Formula	System	Functional	Remark	ΔE_a,app (covered − clean), with gas-phase reference states [eV]
CH3CH2I* → C2H5* + I* on acac-precovered Ir(111) (3.1 acac/nm²)	1.61 nm² cell, acac: acetylacetonate	r2SCAN+rVV10//rev-vdW-DF2	the same calculation in rev-vdW-DF2 missed its lab check on clean surfaces' barriers; the layer has a lower arrangement that the search missed; the layer rearranges into a higher form than its reference, and a lower one may exist; the search may have missed a lower arrangement of the layer; it binds differently on the clean surface; the clean surface's cell may differ in width; further bonds break past the saddle	1.39
elementary step Mo(acac)3* → Mo(acac)2* + acac* on Mo(110) with 4.6 CH3 nm⁻² preadsorbed	1.75 nm² cell, acac: acetylacetonate	r2SCAN+rVV10//rev-vdW-DF2	the same calculation in rev-vdW-DF2 missed its lab check on clean surfaces' barriers; it binds differently on the clean surface	4.05
elementary step RuF5* → RuF4* + F* on Si-covered Ru(0001) with 11.8 preadsorbed Si atoms per nm²	1.02 nm² surface supercell	rev-vdW-DF2	this method missed its lab check on clean surfaces' barriers; the layer has a lower arrangement that the search missed; an earlier saddle may be higher; a reactant or product has no intact minimum; further bonds break past the saddle; it binds differently on the clean surface	-0.44
Langmuir–Hinshelwood step H2O* + F* → HF* + OH* on the (111) surface of Rh precovered with 11.9 F per nm²	1.01 nm² surface supercell	r2SCAN+rVV10//rev-vdW-DF2	the same calculation in rev-vdW-DF2 missed its lab check on clean surfaces' barriers; the barrier may be too low, as DFT didn't follow the whole path; the slab's lower magnetic state isn't used; it binds differently on the clean surface	1.04